* Ga2Zn3Sc3 (space group Cmcm): DFT-r2SCAN average QTAIM atomic volume of Sc 12.5 Å³, average QTAIM atomic volume of Zn 20.7 Å³, average QTAIM atomic volume of Ga 22.1 Å³
* NaAgPbCl4 (space group Imma): r2SCAN + SOC VB spin splitting 0.00 meV, linear spin-splitting coefficient for holes 0.00 eV Å, energy separation of the spin-split conduction bands 0.00 meV, linear spin-splitting coefficient of the conduction band 0.00 eV Å
* MnCaO3 (space group R-3): r2SCAN+U absolute value of the nuclear quadrupole coupling constant of manganese 11.9 MHz, maximum manganese nuclear quadrupole resonance (NQR) frequency 3.57 MHz, main component V_zz of the EFG tensor at O -6.42 ×10²¹ V/m², η_Q(O) 0.69, absolute value of the nuclear quadrupole coupling constant of oxygen 3.97 MHz, maximum oxygen nuclear quadrupole resonance (NQR) frequency 1.11 MHz
* Bi4Ag2YLa (space group P4mm): r2SCAN+rVV10 absorptive part of the interband relative permittivity at 0.5 eV 43, absorptive part of the interband relative permittivity at 0.75 eV 20, absorptive part of the interband relative permittivity at 1 eV 13, absorptive part of the interband relative permittivity at 1.25 eV 14, absorptive part of the interband relative permittivity at 1.5 eV 16, absorptive part of the interband relative permittivity at 2 eV 22